In2Ga2BNP4 (Cm) | r2SCAN | mean electron effective mass 0.35 m_e
ScNaSSe (R3m) | r2SCAN-L | mean electron effective mass 1.04 m_e